Computed values

WNb2S6 (tungsten niobium sulfide) (P-6m2, #187), at 2 gigapascals
functional: GFN1-xTB (tight binding)
remark: doubtful: it relaxed to a cell whose proportions differ from the given one's by over 8%
atomic volume: 16 Å³ per atom